DFT results

With ωB97M-V//ωB97X-D3(BJ), we obtain for the homogeneous gas-phase silylation step Ga(CH$_3$)$_3$ + SiH$_2$Cl$_2$ → Ga(SiHCl$_2$)(CH$_3$)$_2$ + CH$_4$ an Eckart κ(T) for the highest transition state at T = 100 °C of 4.5, an Eckart κ(T) for the highest transition state at T = 200 °C of 2.3, an Eckart κ(T) for the highest transition state at T = 300 °C of 1.7 and an Eckart κ(T) for the highest transition state at T = 400 °C of 1.5.

Calculations on the exchange reaction SnCl$_4$(g) + BH$_3$(g) → SnHCl$_3$(g) + BH$_2$Cl(g) with ωB97M-V//ωB97X-D3(BJ) yield an Eckart κ(T) for the highest transition state at T = 100 °C of 1, an Eckart κ(T) for the highest transition state at T = 200 °C of 1, an Eckart κ(T) for the highest transition state at T = 300 °C of 1 and an Eckart κ(T) for the highest transition state at T = 400 °C of 1.

With ωB97M-V//ωB97X-D3(BJ), we obtain for the abstraction SiH$_3$N(CH$_3$)$_2$(g) + NH$_2$(g) → SiH$_2$N(CH$_3$)$_2$(g) + NH$_3$(g) an Eckart κ(T) for the highest transition state at T = 100 °C of 1.5, an Eckart κ(T) for the highest transition state at T = 200 °C of 1.3, an Eckart κ(T) for the highest transition state at T = 300 °C of 1.2 and an Eckart κ(T) for the highest transition state at T = 400 °C of 1.1.

With ωB97M-V//ωB97X-D3(BJ), we obtain for the gas-phase ligand exchange SiH3N(CH3)2 + Al(CH3)3 → SiH3CH3 + Al(N(CH3)2)(CH3)2 an Eckart κ(T) for the highest transition state at T = 100 °C of 1.1, an Eckart κ(T) for the highest transition state at T = 200 °C of 1, an Eckart κ(T) for the highest transition state at T = 300 °C of 1 and an Eckart κ(T) for the highest transition state at T = 400 °C of 1.

Calculations on the gas-phase reaction WCl5 + SiH3NHSiH3 → W(N(SiH3)2)Cl4 + HCl (second reactant: a molecular model of an imide bridge; surface modeled: silicon nitride) with ωB97M-V//ωB97X-D3(BJ) (ωB97X-V for some structures) yield an Eckart κ(T) for the highest transition state at T = 100 °C of 1.6, an Eckart κ(T) for the highest transition state at T = 200 °C of 1.3, an Eckart κ(T) for the highest transition state at T = 300 °C of 1.2 and an Eckart κ(T) for the highest transition state at T = 400 °C of 1.2.

Calculations on the gas-phase reaction Hf(CH3)2Cp2 + cyclo[OSiH2OSiH2OSiH2] → Hf(OSiH2OSiH2OSiH2(cyclo[CHCHCHCHCH]))(CH3)2Cp (second reactant: a molecular model of a siloxane ring of three Si; surface modeled: silica) with ωB97M-V//ωB97X-D3(BJ) (remark: another of the model's groups binds in the highest saddle, which may lie too low) yield an Eckart κ(T) for the highest transition state at T = 100 °C of 1, an Eckart κ(T) for the highest transition state at T = 200 °C of 1, an Eckart κ(T) for the highest transition state at T = 300 °C of 1 and an Eckart κ(T) for the highest transition state at T = 400 °C of 1.

Calculations on the exchange reaction AlF$_3$(g) + SiH$_2$Cl$_2$(g) → AlClF$_2$(g) + SiH$_2$ClF(g) with ωB97M-V//ωB97X-D3(BJ) yield an Eckart κ(T) for the highest transition state at T = 100 °C of 1, an Eckart κ(T) for the highest transition state at T = 200 °C of 1, an Eckart κ(T) for the highest transition state at T = 300 °C of 1 and an Eckart κ(T) for the highest transition state at T = 400 °C of 1.

Calculations on the abstraction Zn(CH$_3$)$_2$(g) + CH$_3$(g) → Zn(CH$_2$)(CH$_3$)(g) + CH$_4$(g) with ωB97M-V//ωB97X-D3(BJ) yield an Eckart κ(T) for the highest transition state at T = 100 °C of 11, an Eckart κ(T) for the highest transition state at T = 200 °C of 3.9, an Eckart κ(T) for the highest transition state at T = 300 °C of 2.4 and an Eckart κ(T) for the highest transition state at T = 400 °C of 1.9.

Calculations on the gas-phase oxidative addition Ru(C2H5)Cp(CO) + SiH2Cl2 → Ru(SiH2Cl)(C2H5)CpCl(CO) with ωB97M-V//ωB97X-D3(BJ) yield an Eckart κ(T) for the highest transition state at T = 100 °C of 1, an Eckart κ(T) for the highest transition state at T = 200 °C of 1, an Eckart κ(T) for the highest transition state at T = 300 °C of 1 and an Eckart κ(T) for the highest transition state at T = 400 °C of 1.

Calculations on the gas-phase protolysis Rh(cod)Cp + HCl → Rh(cod)Cl + CpH (cod: 1,5-cyclooctadiene) with ωB97M-V//ωB97X-D3(BJ) yield an Eckart κ(T) for the highest transition state at T = 100 °C of 1, an Eckart κ(T) for the highest transition state at T = 200 °C of 1, an Eckart κ(T) for the highest transition state at T = 300 °C of 1 and an Eckart κ(T) for the highest transition state at T = 400 °C of 1.

With ωB97M-V//ωB97X-D3(BJ), we obtain for the gas-phase reaction Hf(CH3O)(MeCp)2(CH3) + cyclo[OSiH2OSiH2] → Hf(OSiH2OSiH2CH3)(CH3O)(MeCp)2 (second reactant: a molecular model of a siloxane ring of two Si; surface modeled: silica) an Eckart κ(T) for the highest transition state at T = 100 °C of 1, an Eckart κ(T) for the highest transition state at T = 200 °C of 1, an Eckart κ(T) for the highest transition state at T = 300 °C of 1 and an Eckart κ(T) for the highest transition state at T = 400 °C of 1.

Calculations on the gas-phase reaction HfCl4 + cyclo[OSiH2OSiH2] → Hf(OSiH2OSiH2Cl)Cl3 (second reactant: a molecular model of a siloxane ring of two Si; surface modeled: silica) with ωB97M-V//ωB97X-D3(BJ) yield an Eckart κ(T) for the highest transition state at T = 100 °C of 1, an Eckart κ(T) for the highest transition state at T = 200 °C of 1, an Eckart κ(T) for the highest transition state at T = 300 °C of 1 and an Eckart κ(T) for the highest transition state at T = 400 °C of 1.

Calculations on the gas-phase reaction HCl + Si(CH3)(OSiH3)3 → CH4 + SiCl(OSiH3)3 (second reactant: a molecular model of a methyl; surface modeled: a low-k organosilicate) with ωB97M-V//ωB97X-D3(BJ) yield an Eckart κ(T) for the highest transition state at T = 100 °C of 1, an Eckart κ(T) for the highest transition state at T = 200 °C of 1, an Eckart κ(T) for the highest transition state at T = 300 °C of 1 and an Eckart κ(T) for the highest transition state at T = 400 °C of 1.

Calculations on the gas-phase reaction HF + Si(NH2)3 → H + SiF(NH2)3 (second reactant: a molecular model of a K centre, which is a threefold Si with an unpaired electron; surface modeled: silicon nitride) with ωB97M-V//ωB97X-D3(BJ) yield an Eckart κ(T) for the highest transition state at T = 100 °C of 1.1, an Eckart κ(T) for the highest transition state at T = 200 °C of 1.1, an Eckart κ(T) for the highest transition state at T = 300 °C of 1.1 and an Eckart κ(T) for the highest transition state at T = 400 °C of 1.

With ωB97M-V//ωB97X-D3(BJ), we obtain for the gas-phase reaction TiF$_4$ + HI → TiF$_3$I + HF an Eckart κ(T) for the highest transition state at T = 100 °C of 1.4, an Eckart κ(T) for the highest transition state at T = 200 °C of 1.3, an Eckart κ(T) for the highest transition state at T = 300 °C of 1.2 and an Eckart κ(T) for the highest transition state at T = 400 °C of 1.1.

With ωB97M-V//ωB97X-D3(BJ), we obtain for the exchange reaction Ti(CH$_3$)Cl$_3$(g) + Si$_2$H$_6$(g) → TiH(CH$_3$)Cl$_2$(g) + SiH$_3$SiH$_2$Cl(g) an Eckart κ(T) for the highest transition state at T = 100 °C of 1, an Eckart κ(T) for the highest transition state at T = 200 °C of 1, an Eckart κ(T) for the highest transition state at T = 300 °C of 1 and an Eckart κ(T) for the highest transition state at T = 400 °C of 1.